Computed values

| formula | symmetry | case | theory | remark | result |
|---|---|---|---|---|---|
| Al(N(CH3)2)3 adsorbed on Al/Ni-terminated NiAl(110) precovered with 1.2 iPr-dad per nm² | - | 1.64 nm² cell, iPr-dad: 1,4-diisopropyl-1,4-diazabutadiene | RPBE//rev-vdW-DF2 | the same calculation in rev-vdW-DF2 missed its lab check on clean surfaces | E_ads (negative if bound) 0.96 eV; E_ads − E_ads(clean surface), positive if weaker 1.72 eV |
| interstitial Ta in amorphous Ru72B28 | - | starting positions at the largest voids, after relaxation, mean over sites | DFT-r2SCAN | not checked against measurements; a learned potential made the glass; other atoms move most in some hops; some hops end in hardly any well | solution energy at the saddle point of the lowest-barrier hop, relative to bulk Ta 1.85 eV |
| α-cristobalite SiO2(101) at a hydroxyl coverage of 4.9 nm⁻² (one OH per silanol Si) | - | reaction O-ZrCl(OH)2* + H2O → O-Zr(OH)3* + HCl (co-reactant's ligand exchange; following O-H* + ZrCl4 → O-ZrCl3* + HCl and then O-ZrCl3* + H2O → O-ZrCl2(OH)* + HCl and then O-ZrCl2(OH)* + H2O → O-ZrCl(OH)2* + HCl; the grafted Zr is bonded to one O and one OH of the surface), in-plane supercell area of 1.63 nm² | transition-state theory on r²SCAN+rVV10 | this method missed its lab check on barriers; the products lie above the transition state; the saddle may be that of another motion | lg(r/s⁻¹) per vacant site for reaction from the gas phase at 100 °C and 1 Torr 2.4; lg(r/s⁻¹) per vacant site for reaction from the gas phase at 200 °C and 1 Torr 2.5; lg(r/s⁻¹) per vacant site for reaction from the gas phase at 300 °C and 1 Torr 2.6; lg(r/s⁻¹) per vacant site for reaction from the gas phase at 400 °C and 1 Torr 2.7; log10 of the first-order rate constant in s⁻¹ for barrier crossing from the adsorbed state at 100 °C 2.5; log10 of the first-order rate constant in s⁻¹ for barrier crossing from the adsorbed state at 200 °C 4.7 |
| wurtzite gallium(III) nitride | - | Fe_Ga-P_N, charge -1, Cs symmetry, local vibrational mode: the 2nd highest of 3, in a phonon gap | DFT-r2SCAN | its lab check passed, but had no case like this | harmonic frequency ω 467 cm-1 |
| α-aluminium oxide | R-3c | Ga_Al-Si_Al, charge -1, C3 symmetry, atom: the defect's Si, with 6 O as neighbours | HSE06 at r²SCAN's lattice | - | Einstein wavenumber ν̃_E in the stiffest direction with the remaining atoms held fixed 529 cm-1 |
| non-crystalline GeO2 | - | one HF molecule, at one cell's bottleneck, in a ring of 9 Ge and 9 O atoms, centred 2.43 Å from the nearest atom of the undisturbed glass, closest contact H to O 1.75 Å | r²SCAN+rVV10 | a learned potential made the glass | jump length across the barrier 3.3 Å; net displacement of the most displaced host atom in the barrier-crossing event 0.6 Å; migration energy E_m for that individual jump from its shallower side, computed with coarser settings 0.35 eV; single-jump E_a from the more stable side (coarser settings) 0.35 eV |
| WF6 adsorbed on hydroxylated MgO(111) having 13.1 bridging OH/nm² | - | coverage 1.09 × 10¹⁴ cm⁻², molecular state | RPBE-D3//r²SCAN+rVV10 | not checked against measurements; at best metastable, as a reacted form is lower in r2SCAN+rVV10; a bond of the surface opens | adsorption energy E_ads (negative = exothermic) -1.52 eV |
| H abstraction, Mo((CH3)3CN)2(N(CH3)2)2(ads) → Mo(CH3C(CH2)(CH3)N)((CH3)3CN)(N(CH3)2)2(ads) + H(ads), on Mo(321) with 16.2 B atoms/nm² preadsorbed | - | in-plane cell area 1.67 nm² | r²SCAN+rVV10//rev-vdW-DF2 | the same calculation in rev-vdW-DF2 missed its lab check on clean surfaces' barriers; the barrier may be far too high, as the path may not begin at the reactant's lowest pose | E_a,app (from the gas-phase reactant) -2.98 eV |